{"compound": "Ir", "space_group": "Fm-3m, #225", "system": "Br–vacancy complex, Br coordinated by 12 Ir", "method": "RPBE on rescaled r²SCAN geometries", "remark": "not checked against measurements; the small cell strains the interstitial, raising its energy", "binding energy of interstitial Br to the vacancy (positive if they attract, without zero-point energy) [eV]": 7.43, "binding energy of interstitial Br to the vacancy (positive if they attract, with zero-point energy from r2SCAN) [eV]": 7.48}
{"compound": "NiAl", "space_group": "Pm-3m", "system": "Br trapped at a vacancy of Ni, Br next to 8 Al and 6 Ni", "method": "PBEsol on rescaled r²SCAN geometries", "remark": "not checked against measurements; the small cell strains the interstitial, raising its energy", "binding energy of interstitial Br to the vacancy (positive if they attract, without zero-point energy) [eV]": 3.83, "binding energy of interstitial Br to the vacancy (positive if they attract, with zero-point energy from r2SCAN) [eV]": 3.85}
{"compound": "W", "space_group": "Im-3m", "system": "Br trapped at a vacancy, Br next to 14 W", "method": "r2SCAN meta-GGA", "remark": "not checked against measurements; the small cell strains the interstitial, raising its energy", "binding energy of interstitial Br to the vacancy (positive if they attract, without zero-point energy) [eV]": 10.06, "binding energy of interstitial Br to the vacancy (positive if they attract, with zero-point energy) [eV]": 10.10}